Simulation summary

With HSE06, we obtain for cubic CdHfF₆ in Fm3̄m, #225 an electron complexity factor (HSE06) of 1, a me* (HSE06, lightest direction) of 0.64 m₀, an effective mass m* of electrons along the axis of largest mass from the HSE06 hybrid functional of 0.64 m₀, a minimum vertical separation between the two lowest conduction bands near the CBM (HSE06) of 1.78 eV, an assured electron complexity factor (HSE06) of 1 and an assured electron density-of-states effective mass (HSE06) of 0.62 m₀.
Calculations on rhombohedral ordered MgSe₀.₅S₀.₅ in R3̄m, #166 with HSE06 yield an electron complexity factor (HSE06) of 6.1, an effective mass m* of electrons along the axis of largest mass from the HSE06 hybrid functional of 1.90 m₀, a minimum vertical separation between the two lowest conduction bands near the CBM (HSE06) of 0.60 eV, an assured electron complexity factor (HSE06) of 6.1, an assured electron density-of-states effective mass (HSE06) of 1.66 m₀ and a minimum vertical separation between the two lowest conduction bands near the CBM (HSE06, up to 5 eV) of 0.60 eV.
Calculations on ZnGa4ON4 in R3m with HSE06 yield an electron complexity factor (HSE06) of 1, a me* (HSE06, lightest direction) of 0.20 m₀, an effective mass m* of electrons along the axis of largest mass from the HSE06 hybrid functional of 0.23 m₀, a minimum vertical separation between the two lowest conduction bands near the CBM (HSE06) of 1.73 eV, an assured electron complexity factor (HSE06) of 1 and an assured electron density-of-states effective mass (HSE06) of 0.21 m₀.
With HSE06, we obtain for trigonal AlSi₂C₂N in P3m1, #156 an electron complexity factor (HSE06) of 3.3, a me* (HSE06, lightest direction) of 0.31 m₀, an effective mass m* of electrons along the axis of largest mass from the HSE06 hybrid functional of 0.48 m₀, a minimum vertical separation between the two lowest conduction bands near the CBM (HSE06) of 1.05 eV, an assured electron complexity factor (HSE06) of 3.3 and an assured electron density-of-states effective mass (HSE06) of 0.78 m₀.
With HSE06, we obtain for tetragonal MnSiB in I4mm, #107 an electron complexity factor (HSE06) of 2.6, a me* (HSE06, lightest direction) of 0.52 m₀, an effective mass m* of electrons along the axis of largest mass from the HSE06 hybrid functional of 0.75 m₀, a minimum vertical separation between the two lowest conduction bands near the CBM (HSE06) of 1.08 eV, an assured electron complexity factor (HSE06) of 2.6 and an assured electron density-of-states effective mass (HSE06) of 1.25 m₀.
Calculations on rhombohedral AlSiTe in R3̄m, #166 with HSE06 yield an electron complexity factor (HSE06) of 5.4, a me* (HSE06, lightest direction) of 0.66 m₀, an effective mass m* of electrons along the axis of largest mass from the HSE06 hybrid functional of 0.68 m₀, a minimum vertical separation between the two lowest conduction bands near the CBM (HSE06) of 0.10 eV, an assured electron complexity factor (HSE06) of 5.4 and an assured electron density-of-states effective mass (HSE06) of 2.07 m₀.
Calculations on orthorhombic ZnGeN₂ with HSE06 yield an electron complexity factor (HSE06) of 1, a me* (HSE06, lightest direction) of 0.21 m₀, an effective mass m* of electrons along the axis of largest mass from the HSE06 hybrid functional of 0.24 m₀, a minimum vertical separation between the two lowest conduction bands near the CBM (HSE06) of 2.48 eV, an assured electron complexity factor (HSE06) of 1 and an assured electron density-of-states effective mass (HSE06) of 0.22 m₀.
Calculations on RbYTe2 in P63/mmc with HSE06 yield an electron complexity factor (HSE06) of 4.1, a me* (HSE06, lightest direction) of 0.46 m₀, an effective mass m* of electrons along the axis of largest mass from the HSE06 hybrid functional of 0.70 m₀, a minimum vertical separation between the two lowest conduction bands near the CBM (HSE06) of 0.13 eV, an assured electron complexity factor (HSE06) of 4.1 and an assured electron density-of-states effective mass (HSE06) of 1.32 m₀.
With HSE06, we obtain for half-Heusler ZrNiGe in F-43m an electron complexity factor (HSE06) of 5.5, a me* (HSE06, lightest direction) of 0.50 m₀, an effective mass m* of electrons along the axis of largest mass from the HSE06 hybrid functional of 0.50 m₀, a minimum vertical separation between the two lowest conduction bands near the CBM (HSE06) of 1.82 eV, an assured electron complexity factor (HSE06) of 5.5 and an assured electron density-of-states effective mass (HSE06) of 1.57 m₀.
With HSE06, we obtain for rhombohedral HgGa₂Si₆Se₂ in R3̄m, #166 an electron complexity factor (HSE06) of 8.9, a me* (HSE06, lightest direction) of 0.38 m₀, an effective mass m* of electrons along the axis of largest mass from the HSE06 hybrid functional of 0.61 m₀, an assured electron complexity factor (HSE06) of 8.9, an assured electron density-of-states effective mass (HSE06) of 1.84 m₀ and a limited electron density-of-states effective mass (HSE06) of 1.84 m₀.
Calculations on trigonal In₂ZrS₅ in P3̄m1, #164 with HSE06 yield an electron complexity factor (HSE06) of 8.8, a me* (HSE06, lightest direction) of 0.30 m₀, a minimum vertical separation between the two lowest conduction bands near the CBM (HSE06) of 0.56 eV, an assured electron complexity factor (HSE06) of 8.8, an assured electron density-of-states effective mass (HSE06) of 1.89 m₀ and a minimum vertical separation between the two lowest conduction bands near the CBM (HSE06, up to 5 eV) of 0.56 eV.
Calculations on chalcopyrite ZnSiP2 in I-42d with HSE06 yield an electron complexity factor (HSE06) of 1.3, a me* (HSE06, lightest direction) of 0.27 m₀, an effective mass m* of electrons along the axis of largest mass from the HSE06 hybrid functional of 0.90 m₀, a minimum vertical separation between the two lowest conduction bands near the CBM (HSE06) of 0.53 eV, an assured electron complexity factor (HSE06) of 1.2 and an assured electron density-of-states effective mass (HSE06) of 0.41 m₀.